{"compound": "FeCo2Ni3Pd2", "space_group": "Pm", "method": "vdW-DF-cx", "net magnetic moment μ [Bohr magnetons per atom]": 1.10}
{"compound": "Nb2RuWO8", "space_group": "P-1", "method": "GGA-PBE", "DOS within ~0.4 eV of EF [states/eV per atom]": 0.711}
{"compound": "Au3AsS3", "space_group": "R3c", "method": "GGA-PBEsol", "remark": "doubtful", "conduction-band effective mass [m₀]": 0.30}
{"compound": "RuPt2Al3", "space_group": "P2/m", "method": "GGA-PBEsol", "computed band-gap energy [eV]": 0.00}
{"compound": "L12-ordered Fe3Pt (111)", "system": "film thickness 4.2 Å", "method": "WC", "net magnetic moment μ [Bohr magnetons per atom]": 2.22}
{"compound": "ordered Ge1.5Si1.5N4", "space_group": "Pm", "system": "Al_Ge center (site 2 of 3), site fraction 1/6", "method": "PBE+D3", "computed max. energy gap near EF [eV]": 3.395, "computed HOMO-LUMO energy gap ΔEHL [eV]": 0.000}
{"compound": "cubic magnesium stannide (111)", "system": "film thickness 3.9 Å", "method": "GGA-PBE", "E_surf [J m-2]": 0.50}
{"compound": "ordered Mg0.4Cd0.4Hg0.2S (11-20)", "space_group": "R3m", "system": "film thickness 6.1 Å", "method": "GGA-PBEsol", "E_surf [J m-2]": 0.49}